DFT results

According to DFT (r2SCAN), YScAl2O6 (P-3m1) (+1.2% biaxial strain parallel to (10-10)) has a computed E_gap of 4.59 eV.
At the MEAM (force field) level, Fe2CoNi2 (R-3m) (-0.75% biaxial strain parallel to (0001)) shows a strain energy of 1.428 meV per atom and a mean in-plane stress (negative in compression) of -2.720 GPa.
According to DFT-LDA, Sn6ZnS7 (I-4m2) has a mean density of states in a window of roughly ±0.4 eV centred on EF of 0.306 states/eV per atom.
According to DFT (PBEsol), ZnMgFeH6 (F-43m) has an electron effective mass of 0.85 m_0.
At the PET-OMat-S (machine-learned potential) level, CuAuSn8 (C222) shows a lowest zone-centre optic mode frequency (negative when imaginary) of 36.30 1/cm.
According to PET-MAD-S 1.6 (machine-learned potential), ordered SrHf0.5Ti0.5O3 (Pmm2) (applied [010]–[100] shear of +1.5%) has a strain energy of 0.842 meV per atom and a shear stress of 1.385 GPa.
At the DFT (PBE) level, CoFe (R-3m) (+1.5% [0001] uniaxial strain) shows a mean density of states in a window of roughly ±0.2 eV centred on EF of 1.071 states/eV per atom, a mean Fermi speed of 2.967 10⁵ m/s, an electron spin polarization in an energy window around EF of -53.84 % and a largest atomic spin magnetic moment of 2.443 μB. In experiments on unstrained Fe0.5Co0.5 (alloy), the ordered moment is 2.9 μB (for Fe, neutron diffraction).
According to DFT (PBE), HfTi2VS8 (Pmmm) (-1% biaxial strain in the (100) plane) has a net magnetic moment μ of 0.08 μB/atom.
According to PBE+D3(BJ), ordered In0.5Ga0.5S0.5Se0.5 (P-6m2) (uniaxially strained by -3% along [1-100], zero transverse strain) has a strain energy of 6.241 meV per atom and a uniaxial tensile stress (negative in compression) of -2.588 GPa.
According to RPBE, tungsten phosphide (P63mc) has a mean density of states in a window of roughly ±0.2 eV centred on EF of 0.664 states/eV per atom.
At the Stillinger-Weber (force field) level, ordered HgTe0.5S0.5 (P-4m2) shows a cell volume per atom of 29.1 Å³/atom.
At the GLLB-SC level, rhombohedral silver bismuth selenide shows a computed smallest direct gap of 1.418 eV.